compound & space group & system & method & remark & result \\
\hline
KYIn2Br6 & R3 & neutral Y-on-In antisite (site 2 of 2), 30-atom cell, from the pure elements & DFT-LDA & doubtful: it includes the strain energy of another functional's geometry & energy of formation -0.1 eV \\
VCoPtPd & I$\bar{4}$m2, #119 & - & r2SCAN meta-GGA & doubtful & lattice constant a 3.802 Å; c-axis length 7.595 Å \\
ZrMnGa$_{5}$ & P4/mmm, #123 & Na atom occupying a Zr lattice site, 1 in 4 & SevenNet-l3i5 (machine-learned potential) & - & substitutional energy 1.6 eV \\
PtCuAl$_{4}$ & C2/m, #12 & - & mBEEF & doubtful & electronic density of states near the Fermi level (within about 0.4 eV) 0.311 states/eV per atom \\
YRu2CP & Cmcm & (100) surface, 7.5 Å film & optB88-vdW & doubtful: it includes the strain energy of another functional's geometry & E$_{surf}$ 2.2 J/m² \\
PdAl5 & I4/mcm & - & HSE06 hybrid DFT & - & electronic density of states near the Fermi level (within about 0.4 eV) 0.217 states/eV per atom \\
Ba$_{4}$FeBi$_{3}$O$_{12}$ & Im$\bar{3}$m, #229 & - & PBEsol+DMFT & - & largest lasting magnetic moment of any d shell in the paramagnetic regime 4.384 μB; max. d-shell μ$_{inst}$ 4.460 μB \\
zincblende beryllium monosulfide & F$\bar{4}$3m, #216 & Sb atom occupying a S lattice site, 1 in 27 & mBEEF & doubtful: it includes the strain energy of another functional's geometry & substitutional energy 5.1 eV \\
ScAu3 & Pmmn & (100) surface, 4.8 Å film & DFT-LDA & - & work function 4.9 eV \\
K$_{3}$ReH$_{6}$ & Fm$\bar{3}$m, #225 & Rb atom occupying a K lattice site (6-fold site), 1 in 12 & LAK & - & total magnetic moment per cell 8 μB; maximum local spin moment 2.121 μB \\
zirconium monosulfide (ZrS) & P4/nmm, #129 & N atom occupying a S lattice site, 1 in 16 & DFT (PBEsol) & - & substitutional energy 0.3 eV \\
VPt2S4Te2 & C2/m & - & MS0 & - & maximum local spin moment 1.541 μB \\